Simulation summary

Crystal & Symmetry & observed & Functional & Remark & Result \\
\hline
CdGa$_4$MgO$_8$ & R3m, no. 160 & - & PBEsol & - & ρ 5.901 g/cc; mean nearest-neighbour (NN) spacing 1.954 Å; lattice parameter a 6.003 Å; cell length c 14.71 Å; average distance from Mg to its 4 nearest neighbors 2.048 Å; average distance from Cd to its 4 nearest neighbors 2.086 Å \\
BaSrCeSnO6 & Pmmm & - & PBEsol & - & ρ 6.269 g/cc; mean nearest-neighbour (NN) spacing 2.259 Å; lattice parameter a 4.275 Å; unit-cell edge length b 5.987 Å; cell length c 6.000 Å; average distance from Ba to its 12 nearest neighbors 3.018 Å \\
Al$_4$GaInN$_6$ & Pm, no. 6 & - & PBE & - & ρ 4.476 g/cc; mean nearest-neighbour (NN) spacing 1.924 Å; lattice parameter a 5.553 Å; unit-cell edge length b 3.201 Å; cell length c 7.859 Å; interaxial angle β in the conventional cell 90.10 ° \\
Zn2SO & P3m1 & - & PBEsol & - & ρ 4.854 g/cc; mean nearest-neighbour (NN) spacing 2.062 Å; average distance from O to its 4 nearest neighbors 2.057 Å; average distance from S to its 4 nearest neighbors 2.258 Å \\
Al$_{12}$MoWZr$_2$ & Pmmm, no. 47 & - & PBEsol & - & ρ 5.116 g/cc; mean nearest-neighbour (NN) spacing 2.723 Å; lattice parameter a 3.853 Å; unit-cell edge length b 7.702 Å; cell length c 8.599 Å; average distance from Zr to its 12 nearest neighbors 2.864 Å \\
Nb$_2$O$_8$TaTi & Pmmm, no. 47 & - & r2SCAN & - & ρ 6.496 g/cc; mean nearest-neighbour (NN) spacing 2.001 Å; lattice parameter a 2.966 Å; unit-cell edge length b 6.809 Å; cell length c 6.867 Å; average distance from Nb to its 6 nearest neighbors 2.050 Å \\
Mn8Ru4Si3Ge & P-43m & - & PBEsol & doubtful & ρ 8.730 g/cc; mean nearest-neighbour (NN) spacing 2.480 Å; lattice parameter a 5.752 Å; average distance from Si to its 8 nearest neighbors 2.484 Å; average distance from Ge to its 8 nearest neighbors 2.512 Å \\
InS$_4$SbTl$_2$ & I$\bar{4}$2m, no. 121 & - & PBE & - & ρ 5.313 g/cc; mean nearest-neighbour (NN) spacing 2.689 Å; lattice parameter a 7.872 Å; cell length c 7.803 Å; average distance from Tl to its 4 nearest neighbors 3.222 Å; average distance from In to its 4 nearest neighbors 3.176 Å \\
Al$_4$C$_5$Hf$_2$ & R$\bar{3}$m, no. 166 & - & PBEsol & - & ρ 6.773 g/cc; mean nearest-neighbour (NN) spacing 2.076 Å; lattice parameter a 3.311 Å; cell length c 40.68 Å; average distance from Hf to its 6 nearest neighbors 2.335 Å \\
Ba$_3$O$_{12}$SrZr$_4$ & Im$\bar{3}$m, no. 229 & - & PBE & - & ρ 5.863 g/cc; mean nearest-neighbour (NN) spacing 2.281 Å; lattice parameter a 8.427 Å; average distance from Ba to its 12 nearest neighbors 2.985 Å; average distance from Sr to its 12 nearest neighbors 2.964 Å \\
Hf$_2$N$_5$Nb$_2$Ta & Imm2, no. 44 & - & r2SCAN & - & ρ 11.93 g/cc; mean nearest-neighbour (NN) spacing 2.202 Å; lattice parameter a 3.127 Å; unit-cell edge length b 4.408 Å; cell length c 16.04 Å; average distance from Hf to its 6 nearest neighbors 2.206 Å \\
corundum-type O$_3$Ti$_2$ & R$\bar{3}$c, no. 167 & density 4.58 g/cm³ (corundum type, 298 K), a = 5.15, c = 13.61 Å (α-Al2O3 type) & PBEsol & - & ρ 4.692 g/cc; mean nearest-neighbour (NN) spacing 1.999 Å; lattice parameter a 5.040 Å; cell length c 13.88 Å; average distance from Ti to its 6 nearest neighbors 2.027 Å \\
CN$_2$NbTaV & Pm, no. 6 & - & PBEsol & - & ρ 9.452 g/cc; mean nearest-neighbour (NN) spacing 2.052 Å; lattice parameter a 5.104 Å; unit-cell edge length b 5.651 Å; cell length c 5.104 Å; interaxial angle β in the conventional cell 119.5 ° \\
In$_4$NP$_3$ & P$\bar{4}$3m, no. 215 & - & PBEsol & - & ρ 5.204 g/cc; mean nearest-neighbour (NN) spacing 2.346 Å; lattice parameter a 5.653 Å; average distance from P to its 4 nearest neighbors 2.525 Å; average distance from N to its 4 nearest neighbors 2.239 Å \\
L12 AlCu3 & Pm-3m & - & PBEsol & - & ρ 7.519 g/cc; mean nearest-neighbour (NN) spacing 2.571 Å; lattice parameter a 3.636 Å; average distance from Al to its 12 nearest neighbors 2.571 Å; average distance from Cu to its 12 nearest neighbors 2.571 Å \\
MgCdCu4 & I-4m2 & - & r2SCAN & - & ρ 7.643 g/cc; mean nearest-neighbour (NN) spacing 2.602 Å; average distance from Mg to its 16 nearest neighbors 2.925 Å; average distance from Cd to its 16 nearest neighbors 2.925 Å \\